Calculated properties

Compound	Space group	Case	Functional	Distance between the Hf-Hf neighbours that the load stretches most (at 0% shear strain) [Å]	Distance between the Hf-Hf neighbours that the load stretches most (at 1.4% shear strain) [Å]	Distance between the Hf-Hf neighbours that the load stretches most (at 3.5% shear strain) [Å]	Distance between the Hf-Hf neighbours that the load stretches most (at 7% shear strain) [Å]	Distance between the Hf-Hf neighbours that the load stretches most (at 10.5% shear strain) [Å]	Distance between the Hf-Hf neighbours that the load stretches most (at 12.2% shear strain) [Å]
Hf	P63/mmc	in shear on (0001) along [1-100], other stresses relaxed	r2SCAN meta-GGA	3.121	3.142	3.176	3.239	3.309	3.360